DFT results

formula; symmetry; case; method; remark; result
β-Si3N4(0001) with 6.0 NH2 and 6.0 NH per nm²; -; "O atom (in a molecule with no bond to the surface; bonded to C and Hf; O-C 1.42 Å, O-Hf 1.91 Å) of intact adsorbed Hf(OtBu)4, coverage 0.67 per nm²"; HSE06 ΔSCF on r2SCAN+rVV10 geometries; its lab check passed, but had no case like this; BE(O 1s) relative to E_vac of the surface prior to adsorption (single-line experimental calibration) 536.10 eV
aqueous cleavage of the Si-O bond of Si(OH)2-O in the ring Si(OH)2O(SiH2O)3 (a cluster model of SiO2) by OH⁻ with N(CH3)4⁺; -; 3 additional explicit water molecules, 1 M preassociated etchant, associative pathway; LC-ωPBE-D3(BJ)/SMD//B3LYP-D4; this method missed its lab check; "activation free energy at 25 °C (largest rise from the reactants or any earlier minimum) 57.2 kJ/mol; log₁₀(k_TST/s⁻¹) per bond (25 °C, [preassociated etchant] = 1 M) 2.8"
gas-phase dissociation Sb(tBu)Cl2⁻ → SbCl2 + tBu⁻; -; -; ωB97M-V//ωB97X-D3(BJ); not checked against measurements; E_diss at 0 K 3.83 eV
wurtzite GaN; P63mc; B on Ga's site next to Ca on Ga's site, net spin 1 μB at charge 0 and 0 μB at charge -1; DD-r2SCAN; -; "mass-weighted displacement ΔQ between charge states 0 and -1 2.20 amu^½ Å; largest single-atom relaxation between charge states 0 and -1 0.22 Å"
amorphous 1:4:1 indium-gallium-zinc oxide; -; 12 Zn atoms, defect-free, melt-quenched sample 4; LAK on r2SCAN geometries; "such values missed their lab check; a learned potential made the glass"; "average magnitude of the ⁶⁷Zn quadrupole coupling constant C_Q over all Zn atoms 26.6 MHz; average magnitude of C_Q(⁶⁷Zn) for the 8 Zn atoms bonded to 4 O 25.8 MHz; average magnitude of C_Q(⁶⁷Zn) for the 3 Zn atoms bonded to 5 O 21.3 MHz"
reaction Ru(C2H5)Cp(CO)2* → Ru(C2H5)Cp(CO)* + CO* on Ru(0001) precovered with 7.5 NH per nm²; -; simulation cell of 1.59 nm² in the surface plane; harmonic transition-state theory on r2SCAN+rVV10//rev-vdW-DF2; "the same calculation in rev-vdW-DF2 missed its lab check on clean surfaces' barriers; the layer has a lower arrangement that the search missed; may be too fast, as any rise to the separated fragments isn't counted"; "lg(k_fwd/s⁻¹) at 200 °C 12.4; lg(k_fwd/s⁻¹) at 300 °C 12.5; lg(k_fwd/s⁻¹) at 400 °C 12.6; base-10 logarithm of the reaction probability per incident gas molecule at 300 °C, if not blocked by the layer 0.0"
4H-carborundum; -; N–N defect pair (N(C)–N(i)), ground-state configuration in each charge state; hybrid DFT (HSE06); not checked against measurements; "P_min (q = 0), lowest principal value of the elastic dipole tensor Pij (P > 0 for expansion) 3.5 eV; intermediate principal elastic dipole component, charge 0 (sign convention: positive = expansive) 5.7 eV; maximum eigenvalue of the elastic dipole tensor Pij for q = 0 (positive = expansive) 29.8 eV"
wurtzite Al0.67Sc0.33N with As on 8.33% of the anion sites; -; stress-free, one quasi-random Al32Sc16N44As4 cell, uniform polarization reversal through the layered hexagonal structure; r2SCAN+rVV10; -; "average relative displacement of anions and cations on polarization reversal 1.089 Å; effective charge per anion over the polarisation reversal path -2.97 e"